[r²SCAN+rVV10] Na2LiScBi2 in P-4m2: volume = 29.2 Å³ per atom
[r²SCAN+rVV10] PdZnCs2F6 in Fm-3m, cubic: volume = 15.6 Å³ per atom
[r²SCAN] AlBeIrRh in I4/mmm, tetragonal: volume = 12.1 Å³ per atom
[r²SCAN+D4] LiH2PO4·H2O in P1, triclinic: volume = 9.8 Å³ per atom